Task: estimate the DFT-r2SCAN result for Ru$_{3}$Ge (space group Pm$\bar{3}$m, No. 221) (using the Fe$_{3}$Ge cell parameters).
Answer: density of states within about 0.2 eV of the Fermi energy 1.299 states/eV per atom and mean magnitude of the group velocity on the Fermi surface 3.265 10⁵ m/s

Task: estimate the rSCAN result for CaAl$_{2}$ (space group P6/mmm, No. 191) (input structure in space group P$\bar{3}$m1) (remark: doubtful: it includes the strain energy of another functional's geometry).
Answer: E$_{form}$ -0.31 eV per atom
When CaAl2 (Fd-3m) is measured, the formation enthalpy is -100 kJ/mol.